DFT results

| formula | symmetry | method | remark | ΔE_mix vs. I-42d Ga2SiTe and I-42d Ga2GeTe [meV/atom] |
|---|---|---|---|---|
| ordered Ga2Si0.5Ge0.5Te | I-4 | HSE06 | doubtful: it includes the strain energy of another functional's geometry | 0.433 |